Calculated properties

Calculations on orthorhombic Cs2TiI3Cl3 (Fmm2, #42) with GGA-PBEsol (remark: doubtful) yield an electron effective mass of 1.56 m_e.
Calculations on monoclinic KAgHgS2 (C2/m, #12) with GGA-PBEsol yield an electron effective mass of 0.15 m_e.
With DFT-LDA, we obtain for monoclinic C6H10F6N2Si (P2/c, #13) (at 2 GPa) an electron effective mass of 1.79 m_e.
With rVV10, we obtain for C15H7Cl2N4O2 (P21/c) (at 0.5 GPa) (remark: doubtful: the gap is so narrow that the bands may be inverted) an electron effective mass of 0.80 m_e.
With PBEsol+D3, we obtain for ilmenite-type zinc metasilicate (+2% biaxial strain in the (10-10) plane) an electron effective mass of 0.33 m_e.
Calculations on trigonal ScGaN2 (P3m1, #156) (at 6 GPa) with GGA-PBEsol yield an electron effective mass of 0.22 m_e.
Calculations on alpha-stannous selenide with rev-vdW-DF2 yield an electron effective mass of 0.16 m_e.
With r²SCAN, we obtain for orthorhombic tristrontium diarsenide (Fdd2, #43) an electron effective mass of 0.23 m_e.